First-principles data

- Ba2Ag3ZnAl4 (space group No. 115), neutral missing zinc atom (v_Zn), 40-atom supercell: r2SCAN density of states within about 0.4 eV of the Fermi energy 0.587 states/eV per atom
- Cu7Au (space group No. 187): BEEF-vdW density of states within about 0.4 eV of the Fermi energy 0.311 states/eV per atom
- Hf3S4Te2 (space group No. 164), neutral antisite tellurium on the hafnium sublattice (Te_Hf) (3-fold site), 36-atom supercell: HSE06+D3(BJ) density of states within about 0.4 eV of the Fermi energy 0.107 states/eV per atom
- MgYZn (space group No. 157), aluminum-on-magnesium substitution (Al_Mg), 1 out of 9: vdW-DF3-opt2 density of states within about 0.4 eV of the Fermi energy 0.714 states/eV per atom
- MgSc2InN (space group No. 123): r2SCAN+D3(BJ) density of states within about 0.4 eV of the Fermi energy 0.195 states/eV per atom
- merenskyite (palladium ditelluride), indium-on-palladium substitution (In_Pd), 1 out of 9: r2SCAN+rVV10 density of states within about 0.4 eV of the Fermi energy 0.476 states/eV per atom
- Pd2Ag5 (space group No. 12), neutral missing silver atom (v_Ag) (site 3 of 3), 28-atom supercell: r2SCAN density of states within about 0.4 eV of the Fermi energy 0.260 states/eV per atom
- InAl3N3As (space group No. 6): HSE06 density of states within about 0.4 eV of the Fermi energy 0.027 states/eV per atom
- ReTe2 (rhenium ditelluride) (space group No. 205): PBEsol density of states within about 0.4 eV of the Fermi energy 1.044 states/eV per atom
- SrAg4In8 (space group C2/m): MS0 density of states within about 0.4 eV of the Fermi energy 0.314 states/eV per atom
- Zr2CoNi (space group No. 11), aluminum-on-cobalt substitution (Al_Co), with 12.5% aluminum: r2SCAN density of states within about 0.4 eV of the Fermi energy 0.737 states/eV per atom
- Ta2Co3Al3 (space group P-4m2), Cu substituting for Co (next to 4 Al, 4 Co and 4 Ta), 1 in 12: HSE06 (remark: doubtful: the cell isn't fully relaxed) density of states within about 0.4 eV of the Fermi energy 0.279 states/eV per atom, spin polarization ratio near the Fermi energy -13.70 %, M_tot per cell 24.83 μ_B, maximum local spin moment 2.325 μ_B
- MgLa2Pd3As4 (space group No. 115): LDA density of states within about 0.4 eV of the Fermi energy 0.358 states/eV per atom
- cubic Laves phase YbFe2 (space group Fd-3m): MGGAC (remark: 4f moments left out) density of states within about 0.4 eV of the Fermi energy 1.223 states/eV per atom, spin polarization ratio near the Fermi energy -78.76 %, maximum local spin moment 2.667 μ_B
- HfTa3C4 (space group I4/mmm), neutral C vacancy (next to 1 Hf and 5 Ta), 32-atom cell: HSEsol density of states within about 0.4 eV of the Fermi energy 0.255 states/eV per atom
- Au2In2SnSb (space group No. 115), bismuth-on-antimony substitution (Bi_Sb), 1 out of 4: OFR2 density of states within about 0.4 eV of the Fermi energy 0.413 states/eV per atom
- Co2WGe2 (space group No. 69): LDA density of states within about 0.4 eV of the Fermi energy 0.844 states/eV per atom
- D011 nickel trialuminide, mercury-on-aluminum substitution (Hg_Al) (3-fold site), 1 out of 24: LDA density of states within about 0.4 eV of the Fermi energy 0.303 states/eV per atom
- RuSn2 (space group No. 140), platinum-on-ruthenium substitution (Pt_Ru), 1 out of 8: LDA density of states within about 0.4 eV of the Fermi energy 0.597 states/eV per atom
- TaVSi (space group P-62m), neutral V-on-Si antisite (6-fold site), 27-atom cell: r2SCAN-L density of states within about 0.4 eV of the Fermi energy 0.679 states/eV per atom, spin polarization ratio near the Fermi energy -5.66 %, M_tot per cell 6.697 μ_B, maximum local spin moment 0.937 μ_B
- SrPdP (space group No. 187), neutral missing strontium atom (v_Sr), 24-atom supercell: r2SCAN density of states within about 0.4 eV of the Fermi energy 0.537 states/eV per atom
- MgYIr4 (space group F-43m), neutral Mg-on-Ir antisite, 24-atom cell: PBEsol density of states within about 0.4 eV of the Fermi energy 0.695 states/eV per atom
- A15 trimolybdenum silicide (space group No. 223), gold-on-molybdenum substitution (Au_Mo), 1 out of 24: PBEsol density of states within about 0.4 eV of the Fermi energy 0.532 states/eV per atom
- Ca6Mg5Al (space group No. 12): HSE06 density of states within about 0.4 eV of the Fermi energy 0.575 states/eV per atom
- Y8SiSe3S4 (space group No. 166), tellurium-on-selenium substitution (Te_Se), 1 out of 6: PBEsol density of states within about 0.4 eV of the Fermi energy 0.365 states/eV per atom
- MgPt2 (space group No. 141): vdW-DF3-opt2 density of states within about 0.4 eV of the Fermi energy 0.474 states/eV per atom
- RhCo (space group No. 156): vdW-DF-cx density of states within about 0.4 eV of the Fermi energy 1.334 states/eV per atom, spin polarization ratio near the Fermi energy -12.39 %, maximum local spin moment 1.766 μ_B
- Zr5Ti3N8 (space group No. 123), phosphorus-on-nitrogen substitution (P_N) (site 2 of 5), with 6.25% phosphorus: r2SCAN density of states within about 0.4 eV of the Fermi energy 0.389 states/eV per atom
- Sr3Ga2GeSi (space group No. 5), zinc-on-germanium substitution (Zn_Ge), 1 out of 5: PBEsol density of states within about 0.4 eV of the Fermi energy 0.392 states/eV per atom
- TiMo3S5Se3 (space group Cm): GFN1-xTB (tight binding) (remark: doubtful: it relaxed to a cell whose proportions differ from the given one's by over 8%) density of states within about 0.4 eV of the Fermi energy 0.455 states/eV per atom
- ScHf3Ir12 (space group No. 123), neutral missing hafnium atom (v_Hf) (site 2 of 2), 32-atom supercell: r2SCAN density of states within about 0.4 eV of the Fermi energy 0.795 states/eV per atom
- IrSb (space group P63/mmc), Ru substituting for Ir, 1 in 24: r2SCAN+SOC density of states within about 0.4 eV of the Fermi energy 0.488 states/eV per atom